Computed values

[PBEsol] NaV2Te4 (C2/m, monoclinic), (311) facet: E_vac − EF = 4.3 eV
[r2SCAN] BaCaAg4 (P6/mmm), (11-24) surface: E_vac − EF = 2.9 eV
[r2SCAN] ScGa2Ge (P4/mmm), (101) surface: E_vac − EF = 4.2 eV
[r2SCAN+rVV10] C49 TiSi2, (010) facet: E_vac − EF = 4.2 eV [observed: TiSi2 (Fddd): work function = 3.95 eV]
[PBEsol] Hf2IrAl3 (P63/mmc, hexagonal), (11-20) facet: E_vac − EF = 4.1 eV
[r2SCAN] Mg6Sn2Sb (P-3m1, trigonal), (01-12) facet: E_vac − EF = 3.5 eV
[r2SCAN] BaRu2Sb2 (I4/mmm, tetragonal), (001) facet: E_vac − EF = 1.6 eV
[r2SCAN] LaAsO (P21/m), (111) surface: E_vac − EF = 3.6 eV
[r2SCAN] Sc3CoGa11 (P4/mmm, tetragonal), (114) facet, nonmagnetic calculation: E_vac − EF = 4.4 eV
[r2SCAN] Bi3Rh3O11 (Pmn21, orthorhombic), (010) facet: E_vac − EF = 5.7 eV
[r2SCAN] Ir4Si5 (P21/m, monoclinic), (110) facet: E_vac − EF = 4.8 eV
[r2SCAN] SrNi2Ge (P63/mmc, hexagonal), (11-24) facet, nonmagnetic calculation: E_vac − EF = 3.3 eV